First-principles data

Cu (space group Fm3̄m), solute element Mn at the (100)-oriented free surface, Mn adatom at the step of unreconstructed vicinal (9 1̄ 1), 11.4 Å wide terraces, one Mn every 7.6 Å along the [011] step direction; DFT-PBEsol (remark: converged only to about 0.04 eV); change in the work function from the clean surface's: -0.28 eV
Ru (space group P6₃/mmc), solute element Cu at the (0001)-oriented free surface, close-packed A step with fourfold microfacet, stepped (011̄9) without reconstruction (A and B steps alternate, average terrace width 10.5 Å), substitutional Cu_Ru in the surface layer at the step bottom, 8.1 Å of step per Cu; DFT-PBEsol (remark: converged only to about 0.04 eV); change in the work function from the clean surface's: -0.03 eV